First-principles data

the gas-phase dissociation ZnMeBr → ZnBr + CH3 was studied in PBE0-D3(BJ)//ωB97X-D3(BJ) (remark: not checked against measurements), where its bond dissociation energy (BDE) at 0 K equals 3.04 eV. Within r2SCAN-D4//ωB97X-D3(BJ), the gas-phase dissociation C6H5Cl → Ph + Cl (parent molecule: chlorobenzene) (remark: not checked against measurements) is found to have a bond dissociation energy (BDE) at 0 K of 4.02 eV. the gas-phase dissociation BH2(tBu) → BH2 + tBu was studied in PBE0-D3(BJ)//ωB97X-D3(BJ) (remark: not checked against measurements), where its bond dissociation energy (BDE) at 0 K equals 3.88 eV. the MoOBr + Cl channel of gas-phase MoOClBr dissociation was studied in r2SCAN-D4//ωB97X-D3(BJ) (remark: not checked against measurements), where its bond dissociation energy (BDE) at 0 K equals 4.46 eV. Within B2GP-PLYP-D3(BJ)//ωB97X-D3(BJ), the BF2(OH2) + F channel of gas-phase BF3(OH2) dissociation (remark: not checked against measurements) is found to have a bond dissociation energy (BDE) at 0 K of 7.33 eV. Within B2GP-PLYP-D3(BJ)//ωB97X-D3(BJ), the gas-phase dissociation Cu(NHMe) → Cu + NHMe (remark: not checked against measurements) is found to have a bond dissociation energy (BDE) at 0 K of 2.18 eV. the AlH2 + CF3 dissociation channel of the isolated AlH2(CF3) molecule was studied in B2GP-PLYP-D3(BJ)//ωB97X-D3(BJ) (remark: not checked against measurements), where its bond dissociation energy (BDE) at 0 K equals 3.33 eV. the gas-phase dissociation Zn(OH)(hfac) → Zn(OH) + hfac (hfac: hexafluoroacetylacetonato) was studied in ωB97M-V//ωB97X-D3(BJ) (remark: not checked against measurements), where its bond dissociation energy (BDE) at 0 K equals 4.26 eV.